According to an optimally tuned hybrid with spin-orbit coupling, TlI (Fm-3m) has a calculated band gap of 2.7 eV. Experimentally, TlI (Cmcm) has a band gap of 2.79 eV.